{"formula": "amorphous In-Ga-Zn oxide (In:Ga:Zn = 4:1:1)", "case": "O atom (neighbours In at 2.03 Å (which has 5 O), In at 2.09 Å (5 O), In at 2.19 Å (6 O); 2.68 Å from the defect) at an O vacancy (charge +2; the missing O was bonded to 3 In and 1 Ga; nearest metals Ga at 2.1 Å, In at 2.5 Å, In at 2.5 Å, In at 2.6 Å and Zn at 2.8 Å)", "xc": "HSE06 on r2SCAN geometries", "remark": "such values missed their lab check; a learned potential made the glass", "electric quadrupole coupling constant C_Q of the O-17 nucleus [MHz]": 5.53, "quadrupole asymmetry parameter η": 0.62}
{"formula": "amorphous form of InGaZnO4", "case": "O atom (bonded to 1 In, 1 Ga and 1 Zn; 3.09 Å from the defect) at an O vacancy (charge 0; the missing O was bonded to 2 In and 2 Ga; nearest metals In at 1.6 Å, Ga at 2.0 Å, Ga at 2.4 Å, In at 2.6 Å and Zn at 2.9 Å)", "xc": "LAK on r2SCAN geometries", "remark": "such values missed their lab check; a learned potential made the glass", "electric quadrupole coupling constant C_Q of the O-17 nucleus [MHz]": 3.82}
{"formula": "amorphous In-Ga-Zn oxide (In:Ga:Zn = 1:3:2)", "case": "O atom (bonded to 3 Ga; 3.31 Å from the defect) at an O vacancy holding one H (charge +1; as H on metal; the missing O was bonded to 2 Ga and 1 Zn; nearest metals Ga at 1.7 Å, Zn at 1.9 Å, Ga at 2.1 Å, Ga at 2.9 Å and In at 3.5 Å)", "xc": "HSE06 on r2SCAN geometries", "remark": "such values missed their lab check; a learned potential made the glass", "electric quadrupole coupling constant C_Q of the O-17 nucleus [MHz]": 6.38}
{"formula": "amorphous In-Zn oxide (In:Zn = 2:1)", "case": "O atom (bonded to 3 In and 1 Zn; 2.47 Å from the defect) at interstitial H (charge -1; as H on metal; nearest metals Zn at 1.7 Å, In at 2.0 Å, Zn at 2.7 Å, In at 2.8 Å and In at 3.2 Å)", "xc": "r2SCAN", "remark": "such values missed their lab check; a learned potential made the glass; usually not the lowest form at this charge", "electric quadrupole coupling constant C_Q of the O-17 nucleus [MHz]": 2.82, "quadrupole asymmetry parameter η": 0.73}
{"formula": "amorphous In-Ga-Zn oxide (In:Ga:Zn = 2:1:1)", "case": "O atom (bonded to 3 In and 1 Ga at 1.97 to 2.17 Å), defect-free, quenched sample 2", "xc": "r2SCAN with semicore states", "remark": "such values missed their lab check; a learned potential made the glass", "electric quadrupole coupling constant C_Q of the O-17 nucleus [MHz]": 2.74}
{"formula": "amorphous In-Ga-Zn oxide (In:Ga:Zn = 5:1:3)", "case": "O atom (bonded to 1 In, 2 Ga and 1 Zn at 1.83 to 2.32 Å), defect-free, quenched sample 1", "xc": "LAK on r2SCAN geometries", "remark": "such values missed their lab check; a learned potential made the glass", "electric quadrupole coupling constant C_Q of the O-17 nucleus [MHz]": 2.78}
{"formula": "amorphous In-Ga-Zn oxide (In:Ga:Zn = 1:3:6)", "case": "O atom (bonded to 1 In and 3 Zn at 1.93 to 2.12 Å), defect-free, quenched sample 3", "xc": "r2SCAN with semicore states", "remark": "such values missed their lab check; a learned potential made the glass", "electric quadrupole coupling constant C_Q of the O-17 nucleus [MHz]": 1.78}
{"formula": "amorphous In-Zn-O with In:Zn = 1:1", "case": "O atom (bonded to 2 In and 2 Zn; 2.68 Å from the defect) at an O vacancy (charge +2; the missing O was bonded to 1 In and 3 Zn; nearest metals Zn at 2.3 Å, Zn at 2.3 Å, Zn at 2.5 Å, In at 2.5 Å and Zn at 3.0 Å)", "xc": "r2SCAN", "remark": "such values missed their lab check; a learned potential made the glass", "electric quadrupole coupling constant C_Q of the O-17 nucleus [MHz]": -2.35, "quadrupole asymmetry parameter η": 0.87}
{"formula": "amorphous In-Ga-Zn-O (In:Ga:Zn = 3:1:2)", "case": "O atom (bonded to 1 In, 1 Ga and 1 Zn at 1.84 to 2.10 Å), defect-free, quenched sample 4", "xc": "r2SCAN", "remark": "such values missed their lab check; a learned potential made the glass", "electric quadrupole coupling constant C_Q of the O-17 nucleus [MHz]": 5.88, "quadrupole asymmetry parameter η": 0.45}
{"formula": "amorphous In-Ga-O with In:Ga = 1:1", "case": "O atom (bonded to 3 In; 1.54 Å from the defect) at interstitial H (charge -1; as a hydroxyl; nearest metals Ga at 2.3 Å, In at 2.5 Å, In at 2.7 Å, In at 2.7 Å and In at 2.9 Å)", "xc": "r2SCAN", "remark": "such values missed their lab check; a learned potential made the glass; metals trap two of the electrons, and in HSE06 such forms are almost never as stable as charge +1", "electric quadrupole coupling constant C_Q of the O-17 nucleus [MHz]": 3.72, "quadrupole asymmetry parameter η": 0.66}